Computed values

At the ωB97M(2) with measured sublimation enthalpies level, the reaction IrCl(CO)3(g) + 1/2 SiH4(g) → Ir(s) + 1/2 SiCl2(g) + 3 CO(g) + H2(g) (remark: the same calculation in ωB97M-V missed its lab check) shows a heat of reaction at 298 K (ΔH) of 1.79 eV.
According to harmonic transition-state theory on RPBE//rev-vdW-DF2, the bond-breaking step that turns adsorbed CH3CHCH2 into adsorbed CH2CHCH2 plus hydrogen adatom on Co/Si-terminated CoSi(100) has a decadic logarithm of the forward rate coefficient in s⁻¹ at 200 °C of 5.4, a decadic logarithm of the forward rate coefficient in s⁻¹ at 300 °C of 6.5, a decadic logarithm of the forward rate coefficient in s⁻¹ at 400 °C of 7.4, a log10 of the reverse rate constant in s⁻¹ at 300 °C, per site at unit coverages of 8.4 and a log₁₀ of the surface reaction probability per collision from the gas phase at 300 °C of -7.1.
At the ωB97M-V//r2SCAN+rVV10 level, the reaction Al(OCH3)* + CH3OH(g) → Al(OCH3)2* + H* (on O) at a top Al atom (originally bonded to 3 O) on bare a-Al2O3 (1.11 nm² cell) (remark: not checked against measurements; one patch of a glass that a learned potential made) shows an energy change on ligand uptake of -2.62 eV.
At the rev-vdW-DF2//r2SCAN+rVV10 level, the reaction [C6H5N]H* + Hf(NMe2)4 → [C6H5N]Hf(NMe2)3* + HNMe2 (Hf(NMe2)4 = tetrakis(dimethylamido)hafnium) at a full inhibitor layer of aniline (bound by aniline → C6H6N* + ½ H2; 4.5 per nm²), less one molecule per cell, on clean TiN(100) (1.78 nm² cell) (remark: not checked against measurements) shows an energy change of reaction from isolated reactants to adsorbed products of 1.04 eV and an overall reaction energy, separated reactants to separated products of 1.55 eV.